CdO4Sn2Zn (#44) by r²SCAN+D3(BJ) -> electron effective mass 2.47 m₀
CoFe2NiPt2 (#99) by r2SCAN meta-GGA -> magnetic moment per atom 1.61 Bohr magnetons per atom
PtTi7 (#225) by LAK (remark: doubtful: it includes the strain energy of another functional's geometry) -> formation enthalpy -0.14 eV/atom
Ga4MnNi (#123) by PET-OMat-S (machine-learned potential) -> formation enthalpy -0.21 eV/atom
y-O7Si2Y2, biaxially strained by +0.5% in the (010) plane by r2SCAN meta-GGA -> longest O–neighbour distance in the first coordination sphere 1.682 Å, out-of-plane strain ε⊥ for the (010) orientation -0.406 %
AgBaGaMg (#160), +1.2% axial strain in the [0001] direction by LAK -> density of states within about 0.2 eV of the Fermi energy 0.596 states/eV per atom, mean Fermi velocity ⟨vF⟩ 3.807 10⁵ m/s
AsAu3Bi2H3La3 (#146) by SCAN (remark: doubtful) -> electron effective mass 0.70 m₀
orthorhombic inverse perovskite OSiSr3, (001) in-plane biaxial strain of +2.4%, no out-of-plane cell relaxation by DFT (PBEsol) -> electron effective mass 0.16 m₀
BaNb2O6 (Pmma) by EV93 (remark: doubtful: the result may have an error that comes from the set-up or the analysis) -> electron effective mass 0.67 m₀
AgCo6Ni (#123), under an applied pressure of 9 GPa by DFT (PBEsol) -> magnetic moment per atom 1.31 Bohr magnetons per atom
Cd2Pb3S5 (#166) by HSE06 hybrid DFT -> calculated band gap 1.46 eV
4H-ZnS (P63mc), started as P63mc by DFT (PBEsol) -> static dielectric constant κ 8.9 [expt.: ZnS (ZnS type): static permittivity = 8.3]
thiourea (CH4N2S) (#62), under an applied pressure of 4.5 GPa by PBEsol+D3(BJ) -> calculated band gap 2.88 eV
AlBa2Ir (#160) by DFT (PBEsol) -> density of states within about 0.2 eV of the Fermi energy 0.978 states/eV per atom, mean Fermi velocity ⟨vF⟩ 2.357 10⁵ m/s
AuInS2 (#84) by r2SCAN meta-GGA (remark: doubtful) -> orientationally averaged effective hole mass (harmonic average) 1.155 m₀
IrTi (#123), +1.6% axial strain in the [110] direction by r2SCAN meta-GGA -> mean transverse normal strain -0.570 %
NiSb4Te7 (#164) by r²SCAN+rVV10 -> formation enthalpy -0.08 eV/atom
S2Te5Zn7 (#160) by DFT (PBEsol) -> orientationally averaged effective hole mass (harmonic average) 0.211 m₀
AsIn3N2 (#119) by DFT (PBEsol) -> formation enthalpy 0.10 eV/atom
GaW (#141) by BEEF-vdW -> density of states within about 0.2 eV of the Fermi energy 0.546 states/eV per atom
BeCd3Mg2Te6 (#156) by PET-MAD-S 1.6 (machine-learned potential) -> V/N 32.6 A^3/atom
V3Mo3Si2 (R32) by PET-MAD-S 1.6 (machine-learned potential) -> V/N 13.6 A^3/atom
Ni2O6TaY (#146) by CHGNet 0.3.0 (machine-learned potential) -> V/N 11.8 A^3/atom
GeMoPt (#62) by optB88-vdW -> density of states within about 0.4 eV of the Fermi energy 0.742 states/eV per atom